Calculated properties

According to r2SCAN+rVV10, one Ne atom in glassy HfAl2O5 (at one cell's bottleneck, centred 1.75 Å from the nearest atom of the undisturbed glass, closest contact Ne to Al 2.02 Å) (remark: not checked against measurements; a learned potential made the glass; bonds of the glass change; what the saddle joins is unconfirmed; the barrier is only a lower bound for its path) has an E_a for permeation (highest transition state on the easiest route through the glass vs. the free gas) of 3.34 eV, a bottleneck energy of the easiest diffusion path through the glass, relative to the most stable site of 2.90 eV and a ΔZPE (permeation barrier) of 0.05 eV.
At the r2SCAN on r2SCAN+rVV10 geometries level, one H2O molecule in amorphous CaMgSi2O6 (at one cell's bottleneck, centred 1.93 Å from the nearest atom of the undisturbed glass, closest contact H to O 1.53 Å) (remark: not checked against measurements; a learned potential made the glass; bonds of the glass change; for the intact gas, which may also react with the glass; a lower path may be missing) shows an E_a for permeation (highest transition state on the easiest route through the glass vs. the free gas) of 0.45 eV and a bottleneck energy of the easiest diffusion path through the glass, relative to the most stable site of 1.55 eV.
According to r2SCAN on r2SCAN+rVV10 geometries, one He atom in glassy Y2Si2O7 (at one cell's bottleneck, in a ring of 2 Y, 2 Si and 4 O atoms, centred 1.67 Å from the nearest atom of the undisturbed glass, closest contact He to O 2.11 Å) (remark: not checked against measurements; a learned potential made the glass) has an E_a for permeation (highest transition state on the easiest route through the glass vs. the free gas) of 1.38 eV and a bottleneck energy of the easiest diffusion path through the glass, relative to the most stable site of 1.30 eV.
At the r2SCAN on r2SCAN+rVV10 geometries level, one N2 molecule in amorphous Nb2O5 (at one cell's bottleneck, in a ring of 5 Nb and 5 O atoms, centred 1.98 Å from the nearest atom of the undisturbed glass, closest contact N to O 2.29 Å) (remark: not checked against measurements; a learned potential made the glass; bonds of the glass change) shows an E_a for permeation (highest transition state on the easiest route through the glass vs. the free gas) of 2.98 eV and a bottleneck energy of the easiest diffusion path through the glass, relative to the most stable site of 2.58 eV.
According to PBE0-D3(BJ) on r2SCAN+rVV10 geometries, one Ar atom in glassy TiSi2O6 (at one cell's bottleneck, in a ring of 1 Ti, 7 Si and 8 O atoms, centred 1.75 Å from the nearest atom of the undisturbed glass, closest contact Ar to O 2.66 Å) (remark: not checked against measurements; a learned potential made the glass) has an E_a for permeation (highest transition state on the easiest route through the glass vs. the free gas) of 1.32 eV and a bottleneck energy of the easiest diffusion path through the glass, relative to the most stable site of 1.45 eV.
At the rev-vdW-DF2 on r2SCAN+rVV10 geometries level, one triplet O2 molecule in glassy ZrO2 (remark: not checked against measurements; a learned potential made the glass; the search can miss sites where the gas takes an electron or reacts; for the intact gas, which may also react with the glass; in some cells the gas reacts beyond the saddle, or a lower path may be missing, or the gas is partly an ion, which semilocal DFT favours, or some of the gas's spin passes to the glass, or a structure isn't fully relaxed, or the top is approximate, as no saddle converged, or one of the path's saddles is unconfirmed, so the barrier may be too low) shows a median E_a for permeation (highest transition state on the easiest route through the glass vs. the free gas, n = 5 cells) of 3.84 eV and a median percolation barrier for diffusion through 5 glass cells, each measured from its deepest site of 2.96 eV.
According to PBE0-D3(BJ) on r2SCAN+rVV10 geometries, one NH3 molecule in glassy GeS2 (at one cell's bottleneck, centred 2.59 Å from the nearest atom of the undisturbed glass, closest contact H to S 2.41 Å) (remark: not checked against measurements; a learned potential made the glass; one of the path's saddles is unconfirmed, so the barrier may be too low; a lower path may be missing) has an E_a for permeation (highest transition state on the easiest route through the glass vs. the free gas) of 0.09 eV and a bottleneck energy of the easiest diffusion path through the glass, relative to the most stable site of 1.10 eV.
At the r2SCAN on r2SCAN+rVV10 geometries level, one Xe atom in a-SiBCN containing 8 at.% H (Si28B24N54C8H10 cell) (at one cell's bottleneck, in a ring of 8 Si, 3 B and 11 N atoms, centred 1.71 Å from the nearest atom of the undisturbed glass, closest contact Xe to H 2.51 Å) (remark: not checked against measurements; the glass is a bond-switching model) shows an E_a for permeation (highest transition state on the easiest route through the glass vs. the free gas) of 3.76 eV.